Crystal  Space group  Case  Method  Remark  Result
orthorhombic strontium nickelate (001) surface  Pnma  5.3 Å thick film  r2SCAN meta-GGA  -  mean nearest-neighbor separation 1.921 Å; film thickness t from the outermost nuclear positions 4.747 Å; shortest interatomic distance 1.730 Å
trigonal AgCl$_{6}$K$_{2}$V (10$\bar{1}$0) surface  P$\bar{3}$m1  17.8 Å thick film  r2SCAN meta-GGA  -  mean nearest-neighbor separation 2.592 Å; film thickness t from the outermost nuclear positions 16.00 Å; shortest interatomic distance 2.385 Å
CuIrRu  -  (101) thin film, t ≈ 10 Å, outermost Cu atoms replaced with Ni  DFT (PBEsol)  -  mean nearest-neighbor separation 2.529 Å; thickness between the outermost atoms 9.264 Å; d$_{NN}$ between a substituted site and the rest of the film 2.430 Å
rhombohedral AgAl$_{7}$ (11$\bar{2}$0) surface  R$\bar{3}$m  4.3 Å thick film  r2SCAN meta-GGA  -  mean nearest-neighbor separation 2.772 Å; film thickness t from the outermost nuclear positions 2.930 Å; shortest interatomic distance 2.736 Å
orthorhombic CoF$_{3}$Na (100) surface  Pnma  5.6 Å thick film  HSE06 hybrid DFT  not the ground state  mean nearest-neighbor separation 2.018 Å; film thickness t from the outermost nuclear positions 4.693 Å; shortest interatomic distance 1.906 Å
SrTcO3  C2/m  (100) surface, 12.2 Å film  r2SCAN meta-GGA  -  mean nearest-neighbor separation 1.996 Å; film thickness t from the outermost nuclear positions 9.889 Å; shortest interatomic distance 1.812 Å
MgPPd$_{3}$  -  (010) thin film, ca. 8 Å thick, in the ordered crystal's own setting, outermost Mg sites occupied by Li  DFT (PBEsol)  -  mean nearest-neighbor separation 2.362 Å; thickness between the outermost atoms 6.066 Å; d$_{NN}$ between a substituted site and the rest of the film 2.730 Å
orthorhombic Al$_{2}$O$_{5}$V (001) surface  Cmcm  4.8 Å thick film  r2SCAN meta-GGA  -  mean nearest-neighbor separation 1.762 Å; film thickness t from the outermost nuclear positions 3.539 Å; shortest interatomic distance 1.716 Å
TiV2WN2  Imm2  (100) surface, 3.9 Å film  r2SCAN meta-GGA  -  mean nearest-neighbor separation 1.974 Å; film thickness t from the outermost nuclear positions 2.829 Å; shortest interatomic distance 1.931 Å
tetragonal Ag$_{2}$InMg$_{2}$ (100) surface  P4/mbm  3.8 Å thick film  r2SCAN meta-GGA  -  mean nearest-neighbor separation 2.823 Å; film thickness t from the outermost nuclear positions 2.286 Å; shortest interatomic distance 2.769 Å
orthorhombic Ni$_{3}$RhSi$_{2}$ (110) surface  Pmc2$_{1}$  9.6 Å thick film  r2SCAN meta-GGA  -  mean nearest-neighbor separation 2.268 Å; film thickness t from the outermost nuclear positions 8.570 Å; shortest interatomic distance 2.203 Å
tetragonal Mo$_{4}$V$_{5}$ (110) surface  I4/mmm  12.9 Å thick film  r2SCAN meta-GGA  -  mean nearest-neighbor separation 2.591 Å; film thickness t from the outermost nuclear positions 10.83 Å; shortest interatomic distance 2.562 Å